Simulation summary

* Sr5Au2Ga (Fmmm), Hg substituting for Ga, 1 in 4: PBEsol N(E) within ~0.4 eV of EF 0.779 states/eV per atom
* LaYCu₄Si₄ (Cmmm): rev-vdW-DF2 N(E) within ~0.4 eV of EF 0.254 states/eV per atom
* Ag₅BiTe₆ (C2/m): r2SCAN+SOC N(E) within ~0.4 eV of EF 0.508 states/eV per atom
* NiCuAl₃ (R3m), neutral Al vacancy defect (next to 6 Al, 3 Cu and 3 Ni), 35-atom simulation cell: HISS N(E) within ~0.4 eV of EF 0.265 states/eV per atom
* A15 V₃Au: HISS N(E) within ~0.4 eV of EF 0.469 states/eV per atom
* NbWGeSi₃ (P4mm), neutral Ge vacancy defect, 24-atom simulation cell: PBEsol N(E) within ~0.4 eV of EF 0.436 states/eV per atom
* YPd₅Te (P4/mmm): PBEsol N(E) within ~0.4 eV of EF 0.358 states/eV per atom
* TaSiC2 (P-4m2), neutral C-on-Si antisite, 32-atom cell: rev-vdW-DF2 N(E) within ~0.4 eV of EF 0.274 states/eV per atom
* GaAl₂N₂As (P1), neutral Al-on-As antisite defect (site 2 of 2), 24-atom simulation cell: PBEsol N(E) within ~0.4 eV of EF 0.131 states/eV per atom
* WMo₁₁ (Immm), neutral W-on-Mo antisite defect (site 2 of 5), 24-atom simulation cell: mBEEF N(E) within ~0.4 eV of EF 0.596 states/eV per atom
* MgNi₃ (P-4m2), neutral Ni vacancy defect (16-fold site), 24-atom simulation cell: optB88-vdW N(E) within ~0.4 eV of EF 1.032 states/eV per atom
* Ba₂CaRuO₆ (I4/m): r²SCAN (remark: not the ground state) N(E) within ~0.4 eV of EF 0.339 states/eV per atom, near-EF spin polarization 97.12 %, highest spin magnetic moment among all atomic sites 1.399 μB
* Heusler MnCo2Si (Fm-3m): AM05 N(E) within ~0.4 eV of EF 0.411 states/eV per atom, near-EF spin polarization 54.53 %, highest spin magnetic moment among all atomic sites 2.930 μB; vs experiment: ordered moment = 3.57 μB (Heusler, for Mn)
* Y₃LuSi₄ (Cm): optPBE-vdW N(E) within ~0.4 eV of EF 0.528 states/eV per atom, YSi–LuSi mixing energy (Cmcm endmembers as reference) 4.717 meV atom⁻¹
* LaFe₂AsN (Cmcm): r²SCAN (remark: doubtful: a missing or small moment may come from starting with too little spin, or none) N(E) within ~0.4 eV of EF 0.692 states/eV per atom
* YMnRuC₂ (I-4m2), Co replacing Ru, site fraction 1/5: r²SCAN (remark: doubtful: it relaxed to a cell whose proportions differ from the given one's by over 8%) N(E) within ~0.4 eV of EF 0.440 states/eV per atom, near-EF spin polarization -19.97 %, total magnetization of the cell 10.6 μB, highest spin magnetic moment among all atomic sites 2.465 μB
* Pd₆AuAg (P4/mmm), Ni replacing Pd (next to 4 Ag and 8 Pd), site fraction 1/24: r²SCAN N(E) within ~0.4 eV of EF 0.985 states/eV per atom, near-EF spin polarization -17.28 %, highest spin magnetic moment among all atomic sites 1.146 μB
* LaZrCo₁₀ (Pmmm), neutral Co vacancy defect (site 3 of 5), 24-atom simulation cell: r²SCAN N(E) within ~0.4 eV of EF 0.970 states/eV per atom, near-EF spin polarization -64.53 %, total magnetization of the cell 27.42 μB, highest spin magnetic moment among all atomic sites 1.732 μB
* Zr6B2CS3 (P-1), Cl substituting for S (site 1 of 2), 1 in 9: PBEsol N(E) within ~0.4 eV of EF 0.339 states/eV per atom
* V₆PtNi (Pm-3), neutral Ni-on-vanadium antisite defect, 32-atom simulation cell: r²SCAN N(E) within ~0.4 eV of EF 1.140 states/eV per atom
* Ba₂La₂SbAs (Cmcm): PBEsol (remark: doubtful: it relaxed to a cell whose proportions differ from the given one's by over 8%) N(E) within ~0.4 eV of EF 1.041 states/eV per atom, arithmetic mean of the Voigt and Reuss shear moduli 15.89 GPa, E_Hill 41.60 GPa, highest phonon frequency at q = 0 for the cell used in the calculation 128.2 cm⁻¹, BaLaSb–BaLaAs mixing energy (I4/mmm endmembers as reference) 15.97 meV atom⁻¹, νH 0.309
* La₂Pt₃AuSi₄ (P-4m2), neutral La interstitial, 30-atom simulation cell: PBEsol N(E) within ~0.4 eV of EF 0.361 states/eV per atom
* TiSn3S6Te2 (P3m1), neutral Te interstitial, 36-atom cell: SOGGA (remark: doubtful: the cells may differ in a second way, such as a distortion that only some of them made, so their differences needn't come from the stated change) N(E) within ~0.4 eV of EF 0.373 states/eV per atom
* HfZrSbAs (P6₃mc), Nb replacing Zr, site fraction 1/8: mBEEF N(E) within ~0.4 eV of EF 0.301 states/eV per atom